Computed values

Task: estimate the GGA-PBEsol result for trigonal Ru₂SrO₆ (P3̄1m, No. 162).
Answer: shear modulus (Hill average) 38.80 GPa, Young's modulus (Hill average) 103.1 GPa, elastic constant C11 221.5 GPa, elastic constant C12 137.9 GPa, elastic constant C13 60.26 GPa and elastic constant C33 90.78 GPa

Task: estimate the GGA-PBEsol result for P_Mg (site 1 of 2) in beta-MoMgO₄ (25% P doping) (remark: doubtful: two programs disagree under PBEsol).
Answer: largest spin moment on one atom 0.342 μB

Task: estimate the PET-OMat-S (machine-learned potential) result for the tetragonal Zn₂PdCo(110) surface (P4/mmm, No. 123) (6.2 Å thin film).
Answer: surface energy 1.4 J/m²

Q: What does WC give for the (100) surface of Sc4TiN4 (I4/m) (10.4 Å film) (remark: doubtful: it includes the strain energy of another functional's geometry)?
A: The surface energy is 2.1 J/m².

Q: What does sX-LDA give for the hexagonal Mg₃BN₃(0001) surface (P6₃/m, No. 176) (11.2 Å thin film)?
A: The computed smallest direct gap is 2.776 eV.

Q: What does r2SCAN-L give for neutral Al_Y in cubic AlScYMg (F4̄3m, No. 216) (supercell of 32 atoms)?
A: The density of states within about 0.4 eV of the Fermi level is 0.674 states/eV per atom.

Q: What does r2SCAN+D4 give for the (010) surface of TeO2 (Fdd2) (7.9 Å film)?
A: The surface energy is 0.6 J/m².

Q: What does HSE give for the orthorhombic ordered Sn₀.₅Ge₀.₂₅Si₀.₂₅(100) surface (Ama2, No. 40) (8.5-Å-thick slab passivated with hydrogen)?
A: The electron affinity is 3.4 eV.

Q: What does GGA-PBEsol give for the hexagonal SnAgNb₄C₂(112̄0) surface (P6̄m2, No. 187) (7.9 Å thin film)?
A: The density of states within about 0.2 eV of the Fermi level is 0.658 states/eV per atom.

Task: estimate the r²SCAN result for Co substituting for Ga in Cr2GaC MAX phase (P63/mmc) (1 in 8) (remark: doubtful).
Answer: density of states within about 0.4 eV of the Fermi level 0.639 states/eV per atom, spin polarisation near the Fermi level 13.21 %, net spin moment of the cell 10.4 μB and largest spin moment on one atom 2.074 μB

Q: What does rev-vdW-DF2 give for a neutral Br vacancy in Li2HfBr6 (P-31m) (27-atom cell)?
A: The mean outward shift of the defect site's first shell of neighbours is 0.325 Å and the largest shift of a host atom is 0.455 Å.

Q: What does OFR2 give for Ge_C in tetragonal YC₂ (sublattice concentration 1/16) (remark: doubtful: it includes the strain energy of another functional's geometry)?
A: The substitution energy is 1.9 eV.